Computed values

At the r2SCAN level, a freestanding 2.98 nm (001) film of TiSi2 in #70 (thickness of 14 atomic layers, top surface covered by an ordered layer of adsorbed hydrogen at 5.1 atoms nm⁻², lattice parameters ordered a < b < c) (remark: not checked against measurements) shows an E_ads per H atom (vs. ½ H2, negative = exothermic, ZPE excluded) of -0.14 eV.

According to RPBE on rescaled r2SCAN geometries, a freestanding 2.94 nm (110) film of MoSi2 in #139 (13 layers of atoms, upper face decorated with ordered hydrogen adatoms at an areal density of 5.6 nm⁻²) (remark: not checked against measurements) has an E_ads per H atom (vs. ½ H2, negative = exothermic, ZPE excluded) of -0.12 eV.